compound	space group	case	functional	remark	result
ordered CsUO3Br0.5Cl0.5	Pm, #6	-	HISS	doubtful: it includes the strain energy of another functional's geometry	CsUO3Cl–CsUO3Br mixing energy (P21/m endmembers as reference) 0.788 meV/atom
ordered Mg0.5Zn0.5Pd	Immm, #71	-	GGA-PBEsol	-	Debye temperature (elastic) 346.1 K
diiron boride (Fe2B)	I4/mcm, #140	substitutional Ga on the B site, x_Ga = 25%	PBEsol+DMFT	-	largest lasting magnetic moment of any d shell in the paramagnetic regime 1.084 μ_B; maximum equal-time d-shell moment 2.025 μ_B
Ga7AlN5As3	P1, #1	substitutional Cd on the Ga site (site 7 of 7), 1 out of 14	HSE	doubtful	substitution energy E_sub -0.23 eV